When B2PN in P-4m2 is calculated with MACE-MPA-0 (machine-learned potential) (remark: doubtful: it relaxed to a cell whose proportions differ from the given one's by over 8%), the enthalpy of formation is -0.31 eV atom⁻¹.
We ran SevenNet-l3i5 (machine-learned potential) on strontium gallium tantalate (Sr2GaTaO6) in P4/mcc and found that its enthalpy of formation is -2.74 eV atom⁻¹.
We ran SevenNet-l3i5 (machine-learned potential) on Sn4TaGe3 in P3m1 and found that its enthalpy of formation is 0.40 eV atom⁻¹.
We ran PBE on MnLu4Ge8 in Pmm2 and found that its enthalpy of formation is -0.50 eV atom⁻¹.